We ran PBEsol+DMFT on intermetallic Fe$_{2}$PdNi$_{2}$ [P4/mbm, No. 127] and found that its long-time d-shell moment in the paramagnet (maximum over sites) is 2.492 μB and its largest instantaneous d-shell magnetic moment is 2.727 μB.

We ran PBEsol on selenium at the oxygen position (site 1 of 2) in niobium oxide (Nb$_{4}$O$_{5}$) [P4$_{2}$/nmc, No. 137] (on 1 of 20 sublattice sites) and found that its energy of substitution is 5.5 eV.

When intermetallic Ti$_{3}$MoRu$_{2}$ [P4/mmm, No. 123] is calculated with PET-OMat-S (machine-learned potential), the elastic modulus C$_{44}$ is 58.96 GPa, the Poisson's ratio (Voigt–Reuss–Hill average) is 0.334, the polycrystalline P-wave velocity is 5.997 km/s, the speed of sound (shear waves, polycrystal) is 2.995 km/s and the θ$_{D}$ from elastic constants is 405.5 K.

We ran r²SCAN on intermetallic Pd$_{4}$Cd$_{4}$Ag [Imm2, No. 44] and found that its average distance from Cd to its 12 nearest neighbors is 2.907 Å.

We ran r2SCAN+D3(BJ) on Bi$_{2}$SSe$_{2}$ [Cm, No. 8] and found that its cell volume per atom is 28 Å3/atom.

When a (110)-cut slab of intermetallic AuCu$_{2}$Zn (approximately 9 Å in thickness, {101}-oriented in the parent tetragonal frame, cadmium in place of the outermost gold) is calculated with PBEsol, the average nearest-neighbour interatomic distance is 2.567 Å, the thickness between the outermost atoms is 7.066 Å and the first-neighbor distance from a substitutional site to the film's host atoms is 2.698 Å.

When CuAs$_{2}$Se [P3m1, No. 156] is calculated with HSE06+D3(BJ) (remark: doubtful: it includes the strain energy of another functional's geometry), the enthalpy of formation is 0.0 eV/atom.

When calcium gold copper arsenide (Ca$_{2}$AuCu$_{4}$As$_{3}$) [P$\bar{4}$m2, No. 115] is calculated with HSE06, the density of states within about 0.4 eV of the Fermi energy is 0.234 states/eV per atom.

When V substituting for Sc in Sc2TiSnN [P4/mmm] (1 in 12) is calculated with r²SCAN (remark: doubtful), the density of states within about 0.4 eV of the Fermi energy is 0.585 states/eV per atom and the total spin magnetic moment of the cell is 6.812 μB.

When the (100) surface plane of lanthanum palladium nickel germanide (LaPdNiGe$_{2}$) [P4/nmm, No. 129] (film 4.2 angstroms in thickness) is calculated with SOGGA, the surface energy σ is 1.5 J/m2.

We ran r²SCAN on manganese germanide (MnGe$_{2}$) [I4/mcm, No. 140] and found that its density of states within about 0.2 eV of the Fermi energy is 0.428 states/eV per atom, its electron spin polarization in an energy window around E$_{F}$ is -16.25 % and its maximum site-projected spin moment is 2.513 μB.

When cadmium at the zinc position (14-fold site) in intermetallic Pd$_{4}$Zn$_{2}$GaSn [P4/mmm, No. 123] (on 1 of 8 sublattice sites) is calculated with optB88-vdW, the density of states within about 0.4 eV of the Fermi energy is 0.391 states/eV per atom.

We ran r²SCAN on intermetallic Mg$_{2}$Au$_{3}$Ag$_{4}$ [C2/m, No. 12] and found that its density of states within about 0.4 eV of the Fermi energy is 0.259 states/eV per atom.

When the (100) surface plane of intermetallic Ta$_{3}$WMo$_{2}$ [Cmmm, No. 65] (film 6.9 angstroms in thickness) is calculated with HSEsol+SOC, the calculated band gap is 0.0 eV.

When chromium at the gallium position in α-AgGaO$_{2}$ [R$\bar{3}$m, No. 166] (Cr doping level: 25%) is calculated with PBEsol, the total spin magnetic moment of the cell is 3 μB.

When a (110)-cut slab of ordered Mg$_{0.5}$Zn$_{0.5}$Te (approx. thickness 11 Å, Se instead of the outermost Te) is calculated with r²SCAN, the calculated band gap is 2.3 eV.

We ran PBEsol on Ni7Ge2Si [I4/mmm] and found that its enthalpy of formation is -0.3 eV/atom.

When a neutral missing phosphorus atom (site 5 of 5) in InGa$_{6}$P$_{5}$As$_{2}$ [R3m, No. 160] (42-atom host supercell, chemical potentials taken from the elemental phases) is calculated with PBEsol (remark: doubtful), the defect formation energy is 3.5 eV.

We ran HSE06 on the (101) surface of Ti5ZnSb2 [I4/mcm] (9.2 Å film) and found that its calculated band gap is 0.0 eV.

When scandium palladium phosphide (ScPdP) [P$\bar{6}$2m, No. 189] is calculated with HISS, the calculated band gap is 0.0 eV.

We ran r²SCAN on a (001) film of BaMgAg (about 9 Å thick (on the ordered crystal's own axes), with Ca for the outermost Ba) and found that its density of states within about 0.2 eV of the Fermi energy is 0.635 states/eV per atom.

When iridium at the silicon position (4-fold site) in benitoite-type BaSi$_{4}$O$_{9}$ (on 1 of 8 sublattice sites) is calculated with MS1, the total spin magnetic moment of the cell is 0.999 μB and the maximum site-projected spin moment is 0.561 μB.

When LaHCl$_{2}$ [R3m, No. 160] is calculated with HSE06+D3, the calculated band gap is 5.7 eV.

When Au substituting for Sn in Ta3Sn [Pm-3n] (1 in 8) is calculated with HSE06, the density of states within about 0.4 eV of the Fermi energy is 0.766 states/eV per atom.

When Zr substituting for Ta (site 2 of 2) in SrTa4O11 [P6322] (1 in 8) is calculated with r2SCAN+D3(BJ)-ATM, the total spin magnetic moment of the cell is 1 μB and the maximum site-projected spin moment is 0.412 μB.

When the (010) surface plane of intermetallic MnRh$_{6}$Al$_{5}$ [Cmmm, No. 65] (film 12.6 angstroms in thickness) is calculated with PBEsol, the workfunction is 5.0 eV.

When the (001) surface of MgAgBi [P4/nmm] (13.7 Å film) is calculated with LDA (remark: doubtful), the workfunction is 3.7 eV.

We ran PBEsol on the (110) surface plane of Heusler YAg$_{2}$In (film 4.9 angstroms in thickness) and found that its density of states within about 0.2 eV of the Fermi energy is 0.524 states/eV per atom.

We ran SevenNet-l3i5 (machine-learned potential) on a neutral ytterbium-on-cadmium antisite in intermetallic YbCu$_{4}$Cd [F$\bar{4}$3m, No. 216] (24-atom host supercell, chemical potentials taken from the elemental phases) and found that its defect formation energy is -0.2 eV.

We ran r²SCAN on iodine at the bromine position in a sheet of YFBr$_{2}$ (on 1 of 18 sublattice sites) and found that its ionization potential (IP) is 7.4 eV.

When neutral interstitial oxygen in CaFeTeO$_{6}$ [P312, No. 149] (27-site supercell) is calculated with HLE17, the total spin magnetic moment of the cell is 8 μB and the maximum site-projected spin moment is 1.998 μB.

We ran HSE06 on platinum at the cobalt position in intermetallic Ru$_{3}$CoAl$_{4}$ [P4/mmm, No. 123] (on 1 of 4 sublattice sites) and found that its density of states within about 0.4 eV of the Fermi energy is 0.452 states/eV per atom.